With PET-MAD-S 1.6 (machine-learned potential), we obtain for Nowotny–Juza lithium zinc phosphide (-0.5% [001] uniaxial strain) a strain energy of 0.149 meV per atom and a uniaxial tensile stress (negative in compression) of -0.601 GPa.
Calculations on YSeH (P6̄m2, no. 187) (+2.4% [112̄0] uniaxial strain) with AM05 yield a strain energy of 4.550 meV per atom and a uniaxial tensile stress (negative in compression) of 3.681 GPa.
Calculations on wurtzite GaN (P63mc) (-1.5% biaxial strain in the (0001) plane) with Stillinger-Weber (force field) yield a strain energy of 6.703 meV per atom and a direction-averaged in-plane stress σ_ip (positive for tension) of -6.323 GPa.
With r²SCAN+D4, we obtain for Zn2SeTe (P-4m2) (-3.6% biaxial strain in the (001) plane) a strain energy of 17.40 meV per atom and a direction-averaged in-plane stress σ_ip (positive for tension) of -3.149 GPa.
With SevenNet-0 (machine-learned potential), we obtain for AlSb (F-43m) (+1.5% uniaxial strain along [110]) a strain energy of 1.001 meV per atom and a uniaxial tensile stress (negative in compression) of 0.696 GPa.
Calculations on rock-salt SrO (Fm-3m) (-2% biaxial strain in the (001) plane) with DFT-PBE yield a strain energy of 8.549 meV per atom and a direction-averaged in-plane stress σ_ip (positive for tension) of -4.090 GPa.
Calculations on alpha-Zr₂N₂S (+3% biaxial strain parallel to (0001)) with CHGNet 0.3.0 (machine-learned potential) yield a strain energy of 15.86 meV per atom and a direction-averaged in-plane stress σ_ip (positive for tension) of 5.352 GPa.
With DFT (LDA), we obtain for SiSn (P6̄m2, no. 187) (-2.4% biaxial strain parallel to (0001)) a strain energy of 15.38 meV per atom and a direction-averaged in-plane stress σ_ip (positive for tension) of -4.018 GPa.
With GFN1-xTB (tight binding), we obtain for CuAu-I AlGaAs₂ (-1.2% [001] uniaxial strain) a strain energy of 0.527 meV per atom and a uniaxial tensile stress (negative in compression) of -0.609 GPa.
Calculations on wurtzite germanium carbide (+2% (0001) biaxial strain, out-of-plane dimension fixed) with PET-OMAD-S+D3(BJ) (machine-learned potential) yield a strain energy of 14.04 meV per atom and a direction-averaged in-plane stress σ_ip (positive for tension) of 9.229 GPa.
With MACE-MPA-0 (machine-learned potential), we obtain for ScGaAl2N4 (P-42m) (+3.6% biaxial strain in the (001) plane, other dimensions held) a strain energy of 34.03 meV per atom and a direction-averaged in-plane stress σ_ip (positive for tension) of 11.79 GPa.
With rigid-ion Morse (force field), we obtain for tetragonal rutile tin dioxide (+2.25% biaxial strain parallel to (001)) a strain energy of 14.81 meV per atom and a direction-averaged in-plane stress σ_ip (positive for tension) of 8.481 GPa.
With PET-MAD-S 1.6 (machine-learned potential), we obtain for MgGeN2 (R3m) (-1.5% biaxial strain in the (0001) plane) a strain energy of 5.647 meV per atom and a direction-averaged in-plane stress σ_ip (positive for tension) of -5.274 GPa.
Calculations on quartz (silica) (P3₁21, no. 152) (+1.5% biaxial strain parallel to (0001)) with PBE+D3 yield a strain energy of 1.707 meV per atom and a direction-averaged in-plane stress σ_ip (positive for tension) of 1.429 GPa.
With DFT-PBE, we obtain for ScInN2 (P3m1) (-1% biaxial strain in the (0001) plane) a strain energy of 2.176 meV per atom and a direction-averaged in-plane stress σ_ip (positive for tension) of -2.230 GPa.
Calculations on α-LiAlO2 (R-3m) (+1.6% biaxial strain in the (11-20) plane, other dimensions held) with DFT-r2SCAN yield a strain energy of 4.286 meV per atom and a direction-averaged in-plane stress σ_ip (positive for tension) of 5.854 GPa.
With PET-OMAD-S (machine-learned potential), we obtain for magnesium oxide (Fm3̄m, no. 225) (+1.6% [001] uniaxial strain) a strain energy of 1.738 meV per atom and a uniaxial tensile stress (negative in compression) of 3.608 GPa.
With DFT-r2SCAN, we obtain for antifluorite rubidium telluride (-1% [001] uniaxial strain) a strain energy of 0.253 meV per atom and a uniaxial tensile stress (negative in compression) of -0.150 GPa.
Calculations on Cd₂STe (P4̄m2, no. 115) (-0.75% biaxial strain parallel to (001)) with PET-OMat-S (machine-learned potential) yield a strain energy of 0.507 meV per atom and a direction-averaged in-plane stress σ_ip (positive for tension) of -0.352 GPa.
With DFT-PBEsol, we obtain for Ca3NSb (Pm-3m) (-3% biaxial strain in the (111) plane) a strain energy of 20.17 meV per atom and a direction-averaged in-plane stress σ_ip (positive for tension) of -4.989 GPa.
With Tersoff (force field), we obtain for GeSi₃ (P3m1, no. 156) (+1.6% biaxial strain parallel to (0001)) a strain energy of 6.682 meV per atom and a direction-averaged in-plane stress σ_ip (positive for tension) of 3.172 GPa.
With DFT (LDA), we obtain for cubic indium phosphide (F4̄3m, no. 216) (-0.75% [001] uniaxial strain) a strain energy of 0.271 meV per atom and a uniaxial tensile stress (negative in compression) of -0.446 GPa.
With MS2, we obtain for hexagonal diamond silicon (+0.5% [112̄0] uniaxial strain) a strain energy of 0.264 meV per atom and a uniaxial tensile stress (negative in compression) of 0.923 GPa.
Calculations on wurtzite silicon carbide (+1.2% [0001] uniaxial strain) with DFT-PBEsol yield a strain energy of 2.430 meV per atom and a uniaxial tensile stress (negative in compression) of 6.302 GPa.